First-principles data

formula  space group  method  result
Tl3Cu2Br4Cl2  I4/mmm  r²SCAN+rVV10  nearest neighbours (Cu–Cl) 2.36 Å; nearest neighbours (Cu–Br) 2.51 Å; nearest neighbours (Tl–Cl) 3.06 Å; nearest neighbours (Tl–Br) 3.34 Å
U2LiRbSe5  #140  r²SCAN+rVV10  energy of formation -1.55 eV/atom